Computed values

DFT (LDA) run on V2TiSiC4 (space group P3m1) finished: cell volume per atom = 11.1 Å3/atom
DFT-PBEsol run on Sr₂CdO₂Br₂ (space group C2/m) finished: GH = 16.76 GPa, Young's modulus (Voigt–Reuss–Hill average) = 44.56 GPa, Hill-averaged Poisson ratio = 0.329, speed of sound (longitudinal, polycrystalline) = 3.614 km s⁻¹, shear sound speed (polycrystalline) = 1.823 km s⁻¹